DFT results

harmonic transition-state theory on optB88-vdW//rev-vdW-DF2 run on step with initial state cyclo[C(C(CH)(CH3))CHCHC(CH2)CHCH]* and final state cyclo[C(C(C)(CH3))CHCHC(CH2)CHCH]* + H* on Ru (10-11) (remark: the same calculation in rev-vdW-DF2 missed its lab check on barriers) finished: log10 of the forward rate constant in s⁻¹ (200 °C) = 8.7, log10 of the forward rate constant in s⁻¹ (300 °C) = 9.4, log10 of the forward rate constant in s⁻¹ (400 °C) = 10.0, log10 of the backward rate constant in s⁻¹ (300 °C, per site at unit coverages) = 6.7